Computed values

crystal	space group	case	method	remark	E_f [eV]
Hf2TiS4Se2	-	neutral Se-on-S antisite (next to 2 Hf and 1 Ti) in a sheet, 27-atom cell, from the pure elements	TPSS	doubtful: it includes the strain energy of another functional's geometry	0.33
Ni6AlTe2	Cm, No. 8	neutral Ni on the Te site (NiTe) (5-fold site), 36-atom cell, from the pure elements	PBEsol	-	3.09
Ca2ScPt7P3	I-4m2, No. 119	neutral Pt on the P site (PtP) (4-fold site), 26-atom cell, from the pure elements	OFR2	doubtful: it includes the strain energy of another functional's geometry	2.87
W2Se3Te	P-6m2, No. 187	neutral W on the Te site (WTe), 48-atom cell, from the pure elements	rVV10	-	4.00
TiTaGe	I4/mmm, No. 139	neutral Ti vacancy (VTi), 30-atom cell, from the pure elements	PET-MAD-S 1.6 (machine-learned potential)	-	3.17
W3MoS3Se5	P3m1, No. 156	neutral S vacancy (VS) (site 3 of 3), 36-atom cell, from the pure elements	optB88-vdW	doubtful: it includes the strain energy of another functional's geometry	3.67
MgLa2Pd2	P4/mbm, No. 127	neutral O at an interstitial site (O_i), 30-atom cell, from the pure elements	r²SCAN	-	-5.16
YPdAuAg	I-4m2, No. 119	neutral Y on the Ag site (YAg), 32-atom cell, from the pure elements	PET-OMAD-S (machine-learned potential)	-	0.51